Compound; Case; Functional; Remark; Oxygen-17 quadrupolar coupling C_Q [MHz]
InGaZnO4 (amorphous, low density, 5.53 g/cm³); "O atom (bonded to 1 In, 1 Ga and 1 Zn; to 1 In, 1 Ga and 2 Zn without the defect; 2.33 Å from the defect) at an O vacancy holding one H (charge +1; as H on metal; the missing O was bonded to 1 In, 2 Ga and 1 Zn; nearest metals Ga at 1.7 Å, In at 2.5 Å, Ga at 2.6 Å, Zn at 2.7 Å and Ga at 3.4 Å)"; HSE06 on r2SCAN geometries; "such values missed their lab check; a learned potential made the glass"; 6.44